Computed values

Calculations on TaN adsorbed on N-terminated ε-TaN(10-11) with rev-vdW-DF2 yield a shortest bond from adsorbate Ta to surface N of 2.12 Å, a shortest bond from adsorbate Ta to surface Ta of 2.66 Å, a shortest bond from adsorbate N to surface Ta of 2.07 Å and a Ta-N bond length within the adsorbate of 1.90 Å.